Compound, Space group, System, Theory, Remark, Result
a-InZnO (In:Zn = 5:1), -, "In atom (bonded to 5 O at 2.06 to 2.43 Å), defect-free, melt-quenched sample 2", r²SCAN, "such values missed their lab check, which had only other elements; a learned potential made the glass; the sign means little, as η is near 1", ¹¹⁵In NMR quadrupolar coupling parameter C_Q -274 MHz; η (EFG) 0.93
a single Cu adatom on Cu(111) with Cr in a quarter of its top layer, -, -, RPBE, not checked against measurements; the added element's arrangement is assumed, "ΔE_hop, easy direction 0.235 eV"
TaC, "Fm-3m, cubic", "B at a vacancy trap on the Ta sublattice, nearest neighbors of B: 3 C", r2SCAN+rVV10 on rescaled r2SCAN geometries, not checked against measurements, "interstitial B–vacancy binding energy without zero-point correction (positive = attractive) 3.29 eV; B–vacancy binding energy (relative to interstitial B, positive for attraction, with r2SCAN ZPE correction) 3.31 eV"
hybrid organosilica glass (SiCOH) with CH₂ substituted for one in four bridging oxygens (simulation cell Si₃₂C₁₆O₄₈H₃₂), -, "reaction Si-O + HF → Si-F + H-O of one molecule with one Si-O bond, site selected as typical, Si–O distance 1.63 Å, first shell of 4 O for the attacked Si and 2 Si for the leaving O, Si–O–Si = 128°", r2SCAN on r2SCAN+rVV10 geometries, not checked against measurements; the glass is a bond-switching model, energy of the pre-reaction complex relative to the gas-phase molecule and the bare glass -0.32 eV
non-crystalline In–Ga–Zn oxide with [In]:[Ga]:[Zn] = 4:2:3, -, "In atom (bonded to 6 O at 2.09 to 2.45 Å), defect-free, melt-quenched sample 2", r2SCAN with semicore states, "such values missed their lab check, which had only other elements; a learned potential made the glass", ¹¹⁵In NMR quadrupolar coupling parameter C_Q 218 MHz
a-SiO₂ with a surface OH coverage of 4.1 per nm², -, "reaction Ru(chd)(CO)3 → Ru(chd)(CO)2* + CO (Ru(chd)(CO)3 = tricarbonyl(1,3-cyclohexadiene)ruthenium) at a full inhibitor layer of (dimethylamino)trimethylsilane (bound by SiMe3(NMe2) + H* → SiC3H9* + C2H7N; 2.8 per nm²), lateral cell area 1.45 nm², under 10 Pa of gas", transition-state theory on rev-vdW-DF2//r2SCAN+rVV10, "not checked against measurements; from a constrained structure, not a true saddle; one patch of a glass that a learned potential made; the slab has a lower form; with estimated vibrations", "Arrhenius activation energy for reaction from the adsorbed state (250 °C) 2.22 eV; log10 of the surface reaction rate constant relative to the adsorbed state, k in s⁻¹, T = 250 °C -7.5; log10 of the reaction probability per impingement at T = 250 °C -22.3"
gaseous SiFClI, -, name: chlorofluoroiodosilyl radical, ωB97M-V//ωB97X-D3(BJ), -, E(cation//cation) − E(cation//neutral) -1.17 eV; ΔE for anion relaxation from the neutral equilibrium structure -1.00 eV
bare TiN(100) surface, -, "reaction SiH2I2 → SiH2I* + I*, surface cell area 1.16 nm²", RPBE//r2SCAN+rVV10, not checked against measurements, E(adsorbed products) − E(separated reactants) -0.90 eV
bare (0001)-oriented Ru, -, "band of the in-plane vibration of H bonded to three Ru (the lower in wavenumber of 2 such; one mode per cell) at the reacting site before the step Me* + H* → CH4 (earlier: CH4 dissociates at a bond to H), 1.0 nm² surface cell", PBEsol, not checked against measurements, infrared intensity per cell for polarization perpendicular to the surface 0.2 km/mol
isolated Ar⁰–Ta⁰ atom pair, -, lowest of the calculated electronic states, scalar-relativistic r2SCAN, -, highest occupied molecular orbital energy at a separation of 2.2 Å -2.91 eV; highest occupied molecular orbital energy at a separation of 2.4 Å -4.02 eV; highest occupied molecular orbital energy at a separation of 2.6 Å -4.14 eV; highest occupied molecular orbital energy at a separation of 2.8 Å -4.26 eV; highest occupied molecular orbital energy at a separation of 3 Å -4.37 eV; highest occupied molecular orbital energy at a separation of 3.25 Å -4.49 eV
polar orthorhombic (Pca21) ZrO2 with Y on 3.12% of the cation sites and F on 1.56% of the anion sites, -, "stress-free, one quasi-random Zr31YO63F cell, single domain, axis 1 the long one and 3 along the polarization as counted from fluorite", PBEsol, not checked against measurements, e33 piezoelectric coefficient -1.50 C m⁻²; e31 piezoelectric coefficient -1.52 C m⁻²; e32 piezoelectric coefficient -1.75 C m⁻²; e15 piezoelectric coefficient -0.26 C m⁻²; e24 piezoelectric coefficient 0.76 C m⁻²
bare RuAl(110), -, "C atom (in C10H9Ru; bonded to H and 2 C, and to 2 Ru of the surface) of reacted RuCp2 (split into C10H9Ru (on Al and Ru) and H (on Ru)), coverage 1.00 per nm²", r2SCAN ΔSCF on r2SCAN+rVV10 geometries, not checked against measurements; other products may be lower, "C 1s core-level shift relative to C bonded to H, 2 C and Ru in gas-phase RuCp2 (adsorbate-free surface's work function added) -0.68 eV; initial-state part of the C 1s shift (relative to C bonded to H, 2 C and Ru in gaseous RuCp2, after adding the adsorbate-free surface's work function) 2.12 eV; final-state (screening) part of the C 1s shift (relative to C bonded to H, 2 C and Ru in gaseous RuCp2, after adding the adsorbate-free surface's work function) -2.80 eV"
protonolysis reaction ScCl₃ + (CH₃)₃CNH₂ → Sc((CH₃)₃CNH)Cl₂ + HCl in the gas phase, -, -, collision-limit rate theory on PW6B95-D3(BJ)//ωB97X-D3(BJ), "the same calculation in ωB97M-V missed its lab check on rates; no saddle was found, and the real rate may be far lower; the pair may be trapped as a complex", log10 of an upper limit on the rate constant (cm³ molecule⁻¹ s⁻¹) at 100 °C in the high-pressure limit -22.7; log10 of an upper limit on the rate constant (cm³ molecule⁻¹ s⁻¹) at 200 °C in the high-pressure limit -20.1; log10 of an upper limit on the rate constant (cm³ molecule⁻¹ s⁻¹) at 300 °C in the high-pressure limit -18.4; log10 of an upper limit on the rate constant (cm³ molecule⁻¹ s⁻¹) at 400 °C in the high-pressure limit -17.3
gas-phase reaction SnCl3(NHtBu) → SnCl3(NH2) + Me2C=CH2, -, -, r2SCAN-D4//PBE0-D3(BJ), not checked against measurements, one-step activation enthalpy at 298 K 235.9 kJ/mol
NiCl on Ni(111), -, -, rev-vdW-DF2, -, sum of net atomic Bader charges over the adsorbate -0.19 e; Δφ on adsorption at 0.85 nm² per adsorbate -0.06 eV; highest harmonic vibrational frequency of the adsorbate 287 cm⁻¹
TaCl₅* on rutile TiO₂(110) chlorinated with 2.6 on-top and 2.6 bridging Cl per nm², -, molecularly adsorbed at 0.87 per nm², r2SCAN+rVV10, not checked against measurements; depends on the slab's thickness, "electronic adsorption energy ΔE_ads, exothermic negative -1.07 eV"
gas-phase reaction SiCl3(NHiPr) → SiCl3(NH2) + propene, -, -, transition-state theory on ωB97M-V//PBE0-D3(BJ), not checked against measurements, log10 of the high-pressure-limit unimolecular rate constant k∞ in s⁻¹ at 200 °C -19.5; log10 of the high-pressure-limit unimolecular rate constant k∞ in s⁻¹ at 300 °C -13.7; log10 of the high-pressure-limit unimolecular rate constant k∞ in s⁻¹ at 400 °C -9.6
isolated Na⁰–W⁰ atom pair, -, "lowest-lying state found, measured from the free-atom dissociation limit", scalar-relativistic Hartree-Fock, "not checked against measurements; lacks spin-orbit coupling, which matters here", energy relative to the separated atoms at R = 0.9 Å 147.9 eV; energy relative to the separated atoms at R = 1 Å 99.50 eV; energy relative to the separated atoms at R = 1.1 Å 67.16 eV; energy relative to the separated atoms at R = 1.2 Å 45.00 eV; energy relative to the separated atoms at R = 1.3 Å 30.67 eV; energy relative to the separated atoms at R = 1.4 Å 21.17 eV
4H-SiC, -, "boron-vacancy pair (B_Si–V_Si), h-site Si next to h-site Si, N↑ − N↓ equivalent to 3 μB with defect charge -2 and 2 μB with defect charge -3, not the ground-state form but a metastable one at charge -3", HISS, the spin is unsure; the pair isn't bound at some charges, "offset ΔQ of the potential energy curve minima for charge states -2 and -3 0.79 amu^½ Å; largest atom displacement on changing charge state, -2/-3 0.07 Å"
gas-phase reaction AsH2(tBu) + H2O → AsH2(OH) + isobutane, -, -, PBE0-D3(BJ), not checked against measurements, "reaction enthalpy at 298 K 9.8 kJ/mol; entropy of reaction, ΔS_rxn (T = 298 K, P = 1 bar) 12 J/(mol K)"
the gas-phase ligand exchange SiCl(CH3)3 + BH3 → SiHCl(CH3)2 + BH2CH3, -, -, CCSD(T)//ωB97X-D3(BJ), not checked against measurements, enthalpy of reaction at 298 K -0.9 kJ/mol
non-crystalline In–Ga–Zn oxide with [In]:[Ga]:[Zn] = 3:1:2, -, "O atom (of a hydroxyl; neighbours Zn at 2.02 Å (which has 4 O), In at 2.13 Å (5 O), In at 2.38 Å (5 O); H at 0.970 Å; 0.97 Å from the defect) at interstitial H (charge +1; as a hydroxyl; nearest metals Zn at 2.5 Å, In at 2.5 Å, Zn at 2.7 Å, In at 2.8 Å and Ga at 3.5 Å), broadened by 1 eV, energy scale aligned to the experimental peak of ZnO", r2SCAN with a full core hole, such values missed their lab check; a learned potential made the glass; includes a lasting rearrangement of the glass, "onset energy of the oxygen K-edge NEXAFS spectrum at the 0.25 Mb level 533.78 eV; centre of gravity of the oxygen K-edge X-ray absorption spectrum over 528–548 eV 539.51 eV; photon energy of the 1st of 4 absorption maxima at the oxygen K edge 535.6 eV; E_peak (O K-edge XAS, 2nd of 4 peaks) 539.8 eV; energy of the 3rd of 4 peaks in the O K-edge XAS spectrum 543.5 eV; X-ray absorption peak energy Ep (O K edge, 4th of 4 peaks) 547.2 eV"
a shorted capacitor of polar (Pca21) Hf0.5Zr0.5O2 (001) between Mo(110) electrodes, -, "8 cation planes thick, ordered alloy, bcc Mo strained to fit the film, abrupt single-domain model, polarization counted from cubic fluorite, with Ta in place of all the outermost cations and 1/2 O added for each outermost cation at its top interface, polarized away from the top interface, planes counted from the interface that the polarization points away from", r2SCAN+rVV10, not checked against measurements, layer-resolved density of states at EF for cation layer 1 0.13 per eV per cation; layer-resolved density of states at EF for cation layer 2 0.0055 per eV per cation; layer-resolved density of states at EF for cation layer 3 0.00023 per eV per cation; layer-resolved density of states at EF for cation layer 4 1.9e-05 per eV per cation; layer-resolved density of states at EF for cation layer 5 3.6e-05 per eV per cation; layer-resolved density of states at EF for cation layer 6 0.00052 per eV per cation
a-InGaZnO₄ with a surface OH coverage of 6.9 per nm², -, "tetrakis(dimethylamido)hafnium adsorbed on a full inhibitor layer of (dimethylamino)trimethylsilane (bound by SiMe3(NMe2) + H* → SiC3H9* + C2H7N; 3.4 per nm²), less one molecule per cell,, surface cell area 1.16 nm²", rev-vdW-DF2//r2SCAN+rVV10, not checked against measurements; one patch of a glass that a learned potential made; the slab has a lower form, ΔE_ads for the molecularly adsorbed state (negative = stable) -0.69 eV
third transition state for cleavage of the Si–N bond in the SiCN cluster model Si(NH₂)₃-NHSi(CH₃)₃ by OH⁻ in aqueous solution, -, "3 further explicit waters, etchant at 1 mol/L, associative path; at this point: Si-N breaks", B3LYP-D4/C-PCM, -, Si–N_LG distance (LG: leaving group) 2.443 Å; imaginary frequency (absolute value) 105 cm⁻¹
oxygen vacancy in amorphous Ga–Zn–O (Ga:Zn = 1:5), -, "sample #2, 150 atoms", HSE06 (relaxed in HSE06) + transition-state theory with r2SCAN prefactors, a learned potential made the glass; not checked against measurements, "diffusion activation energy of the defect (charge state +2, 100–400 °C) 1.74 eV; log D0 (base 10, D0 in cm²/s) from the Arrhenius relation D = D0 exp(-Ea/kT), q = +2, 100 to 400 °C -0.9"
the gas-phase dissociative ionization e⁻ + PMe2(OtBu) → PMe(OtBu) + CH3⁺ + 2 e⁻, -, -, r2SCAN-D4//ωB97X-D3(BJ), not checked against measurements, reaction threshold energy from thermochemistry at 0 K 12.90 eV
the gas-phase reaction Hf(N(CH3)2)4 + cyclo[NHSiH2NHSiH2] → Hf(NHSiH2NHSiH2N(CH3)2)(N(CH3)2)3, -, second reactant: a molecular model of a silazane ring of two Si; surface modeled: silicon nitride, PW6B95-D3(BJ)//ωB97X-D3(BJ), "not checked against measurements; the new group bends back onto the metal, which a surface may not allow; a structure keeps a stray imaginary mode; the bond is only partly broken in the product", enthalpy of reaction at 298 K -130.4 kJ/mol
oxygen vacancy in amorphous In–Ga–O (In:Ga = 1:2), -, "sample #4, 180 atoms", HISS + transition-state theory with r2SCAN prefactors, a learned potential made the glass; not checked against measurements; corrected for the glass's own relaxation, "log10 D (cm²/s) at 100 °C, q = +2 -21.8; log10 D (cm²/s) at 200 °C, q = +2 -17.4; log10 D (cm²/s) at 300 °C, q = +2 -14.6; log10 D (cm²/s) at 400 °C, q = +2 -12.6"
surface decomposition of SiHCl* to SiCl* + H* on the Si termination of Mo₅Si₃(110), -, -, rev-vdW-DF2, -, Si-H bond length in the transition state (breaking bond) 1.86 Å; TS imaginary mode frequency with a frozen slab (absolute value) 148 cm⁻¹; net atomic Bader charges summed over the adsorbate in the transition state -0.29 e; ZPE correction to the forward barrier -0.05 eV
isolated Ar⁰–Nb⁰ atom pair, -, lowest of the calculated electronic states, scalar-relativistic r2SCAN, -, highest occupied molecular orbital energy at a separation of 0.25 Å -5.22 eV; highest occupied molecular orbital energy at a separation of 0.3 Å -4.93 eV; highest occupied molecular orbital energy at a separation of 0.35 Å -4.86 eV; highest occupied molecular orbital energy at a separation of 0.4 Å -3.67 eV; highest occupied molecular orbital energy at a separation of 0.45 Å -3.55 eV; highest occupied molecular orbital energy at a separation of 0.5 Å -4.14 eV
RuCl(CO)₃* → Ru(CO)₃* + Cl* on Ru/Si-terminated RuSi(110) with the CsCl structure, -, -, harmonic transition-state theory on rev-vdW-DF2, this method missed its lab check on barriers, decadic logarithm of the forward rate coefficient in s⁻¹ at 200 °C 7.2; decadic logarithm of the forward rate coefficient in s⁻¹ at 300 °C 8.3; decadic logarithm of the forward rate coefficient in s⁻¹ at 400 °C 9.1; log10 of the reverse reaction rate per site in s⁻¹ at unit coverages and 300 °C 7.9